Ta on Hf's site next to interstitial H in monoclinic HfO2 [P21/c] (net spin 0 μB at charge +2 and 1 μB at charge +1, in a metastable form at charge +1) was studied in HISS (remark: one charge is never the lowest (negative U); the pair isn't bound at some charges; such values missed their lab check), where its relaxation energy (charge +2, from the geometry of charge +1) equals 0.98 eV, its Huang Rhys factor (charge +2, from the geometry of charge +1) equals 15, its effective phonon energy (charge +2, along the +2/+1 configuration coordinate) equals 60 meV, its relaxation energy (charge +1, from the geometry of charge +2) equals 0.96 eV, its Huang Rhys factor (charge +1, from the geometry of charge +2) equals 15 and its effective phonon energy (charge +1, along the +2/+1 configuration coordinate) equals 58 meV.